First-principles data

According to DFT-r2SCAN, stannite Cu2HgSiTe4 (-2% strain applied along the [100] axis) has a volume of 27.9 Å³ per atom.
According to DFT-PBEsol, tetragonal In1 P1 Sn1 (I4mm) has a density of 6.600 g/cm³, a mean distance to the nearest neighbour of 2.894 Å, a lattice constant a of 3.463 Å, a lattice constant c of 11.10 Å and a mean distance from the P site to its 12 nearest neighbours of 3.104 Å.